Within rev-vdW-DF2, solid Al2(hmds)2(Me)2(NH2)2 (molecular crystal, space group P21/c, 2 formula units per primitive cell, hypothetical packing copied from the Ga analogue) (remark: this method missed its lab check on differences between like compounds; melting and decomposition are ignored; this method overstates metal-organics' vapor pressures, on average over tenfold; a very soft mode may overstate the entropy and pressure; this functional's sublimation energies depend on the pseudopotentials) is found to have a log10 vapour pressure (Pa) at 25 °C of -7.1, a log10 vapour pressure (Pa) at 125 °C of -0.3, a log10 vapour pressure (Pa) at 175 °C of 1.9, a log10 vapour pressure (Pa) at 225 °C of 3.6 and a T_subl at p_sat = 1 Torr of 454 K.